Computed values

K2GaF5 (P4/mmm, No. 123); r²SCANh; atomic volume 17 A^3/atom
Ni2AuIn (P4/mmm, No. 123), on the lattice of Pd2AuIn; r²SCAN; average nearest-neighbor distance 2.841 Å; mean distance d_avg of the 12 nearest atoms from the Ni site 2.871 Å
Au2P2TeSe3 (P1, No. 1); rVV10; frequency of the lowest Γ-point optical mode (negative values denote imaginary frequencies) 46.62 cm-1
BaPtSb2 (P2/m, No. 10); MACE-MPA-0 (machine-learned potential); heat of formation -0.8 eV/atom
RbNaCu2Se2 (P-3m1); LAK; computed direct gap E_g,dir 0.744 eV
Mn8CN (Fm-3m, No. 225); OFR2; net magnetization 2.1 Bohr magnetons per atom
Ba3Pb3Sr2Ta4O18 (P-6, No. 174); GGA-PBEsol; polycrystalline P-wave velocity 3.993 km/s; S-wave velocity of the polycrystalline material 1.778 km/s; elastic Debye temperature θ_D 236.9 K
SrLa2ZrO6 (R3, No. 146); r²SCAN; elastic Debye temperature θ_D 383.5 K
B3 beryllium telluride, +2.25% shear strain between [110] and [001]; HSE; computed direct gap E_g,dir 4.240 eV; ΔE vs. the undeformed cell 1.852 meV per atom; shearing stress (τ) 1.205 GPa; vs measured: unstrained BeTe (zinc blende, F-43m): smallest direct gap 4.1 eV (300 K, optical reflection)
V2MnFeRu4 (I4/mmm, No. 139); r²SCAN (remark: without LO-TO splitting); highest-frequency Γ mode without LO–TO splitting 294 cm-1
GdCuMnGe2 (I-4m2, No. 119), -3.6% biaxial strain in the (100) plane; MVS; net magnetization 2.2 Bohr magnetons per atom
stannite CZGeSe; r²SCAN; a-axis lattice constant 5.579 Å; unit cell dimension c 11.19 Å; density ρ 5.541 g/cm3; average nearest-neighbor distance 2.405 Å; minimum distance from Zn to its nearest neighbors 2.477 Å; maximum first-shell Zn–neighbour separation r_max 2.477 Å; vs measured: a = 5.606 Å (reported as stannite, Cu/Zn disorder likely, X-ray diffraction), density 5.52 g/cm³ (stannite, X-ray)